1. ClNiO3Sr2, (100)-oriented slab, t ≈ 8 Å, outermost Ni atoms replaced with Mn: HSE12 calculated band gap Eg 0.9 eV
2. triclinic Co4Ir6MoRu [P-1]: SevenNet-0 (machine-learned potential) bulk modulus 261 GPa